Calculated properties

## Ta2O5 (Pmmn, No. 59), -0.5% biaxial strain in the (001) plane
PBE results
E_strained − E_unstrained: 1.186 meV per atom
⟨σ∥⟩ (tension positive): -2.406 GPa

## InTeI, two-dimensional structure, +0.75% uniaxial strain along a shortest lattice vector
PBE results
E_strained − E_unstrained: 0.201 meV per atom
in-plane uniaxial stress (+ tensile, − compressive): 0.160 N/m